DFT results

When the reaction Al(Me-amd)(CH3)2* → Al(CH3)2* + Me-amd* on Ru(0001) (Me-amd: N,N'-dimethylacetamidinate) is calculated with r²SCAN+rVV10//rev-vdW-DF2 (remark: the same calculation in rev-vdW-DF2 missed its lab check; a bond is so stretched that an adsorbate may be little more than its pieces), the activation energy from the adsorbed reactant is 0.42 eV.
We ran RPBE//rev-vdW-DF2 on the RhI* → Rh* + I* step on Si-terminated RhSi(011), a MnP-type structure indexed with b < a < c (remark: the top lies below the separated reactants or products) and found that its activation energy from the adsorbed reactant is 0.36 eV.
We ran r²SCAN+rVV10//rev-vdW-DF2 on the reaction NO* → N* + O* on Ni/Si-terminated NiSi(010) (axes b < a < c) (remark: the same calculation in rev-vdW-DF2 missed its lab check) and found that its activation energy from the adsorbed reactant is 0.24 eV.
When CCCO(ads) → C2(ads) + CO(ads) on Rh(211) is calculated with RPBE//rev-vdW-DF2, the activation energy from the adsorbed reactant is 0.52 eV.
When Ti(NH$_{2}$)I* → TiI* + NH$_{2}$* on N/Ti-terminated TiN(100) is calculated with optB88-vdW//rev-vdW-DF2 (remark: the same calculation in rev-vdW-DF2 missed its lab check), the activation energy from the adsorbed reactant is 1.95 eV.
When MoBr$_{4}$* → MoBr$_{3}$* + Br* on Mo(110) precovered with 8.0 N/nm² (1.12 nm² cell) is calculated with rev-vdW-DF2 (remark: this method missed its lab check on clean surfaces' barriers; the layer rearranges into a higher form than its reference, and a lower one may exist; an adsorbed state may be short-lived; it may split as it lands; the saddle has no imaginary mode on a rigid slab), the activation energy from the adsorbed reactant is 0.48 eV.
We ran optB88-vdW//rev-vdW-DF2 on (CH3)2NNH2(a) → N(CH3)2(a) + NH2(a) on the iridium (111) surface (remark: the same calculation in rev-vdW-DF2 missed its lab check) and found that its activation energy from the adsorbed reactant is 0.17 eV and its saddle-point energy with respect to the gaseous reactant is -1.66 eV.
We ran r²SCAN+rVV10//rev-vdW-DF2 on dissociation of adsorbed HCO into CH* and O* on Si-terminated Mo$_{3}$Si(110) (remark: the same calculation in rev-vdW-DF2 missed its lab check) and found that its activation energy from the adsorbed reactant is 0.34 eV.